{"formula": "half-Heusler MgPdSb", "xc": "MS-PBEl", "DOS near EF (about ±0.4 eV) [states/eV per atom]": 0.390}
{"formula": "KNaBeGeCl6", "sg": "R3", "xc": "MACE-MPA-0 (machine-learned potential)", "bulk modulus B0 [GPa]": 13}